At the r2SCAN+rVV10 level, Tl2AgScCl6 (R-3) shows an energy separation between the two highest valence bands of 0.00 eV.

At the r2SCAN with spin–orbit coupling level, C12H17BO4S (P-1) shows a valence-band spin splitting of 0.00 meV, a VB spin-splitting coefficient α of 0.00 eV Å, a conduction-electron spin splitting of 0.00 meV and a spin-splitting parameter α of the conduction band of 0.00 eV Å.

At the DFT-r2SCAN level, hexagonal Co2Ge shows an average Bader charge of Co of -0.02 e and an average Bader charge of Ge of 0.04 e.

At the DFT-r2SCAN level, Sr2BiZnO5 (Cmc21) shows a K0 of 101 GPa.

At the DFT-r2SCAN level, TiPd2Au3 (P21/m) shows a minimum titanium–palladium bond distance d_min of 2.72 Å, a minimum palladium–gold bond distance d_min of 2.75 Å and a dNN(Au–Au) of 2.78 Å.

At the DFT-r2SCAN level, Sc3CoNi2 (P4/mmm) shows an enthalpy of formation of -0.42 eV/atom.

According to DFT-r2SCAN, La3Cu4Si4 (Immm) (remark: metallic, and in good metals electrons carry most of the heat) has a ratio of bulk modulus to shear modulus of 1.64, a longitudinal wave velocity of 5.38 km/s, a vt of 3.12 km/s, a mean sound speed of 3.46 km/s, a Debye temperature (ΘD) of 383 K and a minimal lattice thermal conductivity (k_min) of 0.89 W/m·K.

At the DFT-r2SCAN level, BaTcO4 (I41/a) shows a total magnetic moment per atom of 0.00 Bohr magnetons per atom.